DFT results

At the r2SCAN meta-GGA level, MoBr6 (Im-3m, #229) shows an electron effective mass of 1.66 electron masses. At the rev-vdW-DF2 level, SnZrHfSe6 (P3m1, #156) shows a volume of 25.5 Å³ per atom. At the SevenNet-l3i5 (machine-learned potential) level, ordered W0.75Mo0.25 (P2/m, #10) (ε_[100] = -0.75%, uniaxial) shows an energy relative to the unstrained cell of 0.650 meV/atom and a uniaxial stress, positive in tension of -1.720 GPa. According to SevenNet-l3i5 (machine-learned potential), GaAg4Fe2Si (R-3m, #166) has a volume of 16.3 Å³ per atom. According to r2SCAN meta-GGA, Fe3BiF12 (Im-3m, #229) has a largest spin moment on one atom of 4.300 μB. According to PBE+D3(BJ), HfSeS (P-3m1, #164) (+1.5% (0001) biaxial strain) has an electron effective mass of 0.55 electron masses. According to r2SCAN meta-GGA, TiSiTe2 (Pmm2, #25) (remark: doubtful) has a mean Fermi velocity of 2.288 10⁵ m/s. According to DFT (PBE), ordered Ge0.5Sn0.5N (R-3m, #166) has an elastic constant C44 of 54.05 GPa, a Poisson's ratio (Hill average) of 0.292, a longitudinal speed of sound in a polycrystal of 5.794 km/s, a transverse speed of sound in a polycrystal of 3.140 km/s and an elastic Debye temperature of 440.6 K.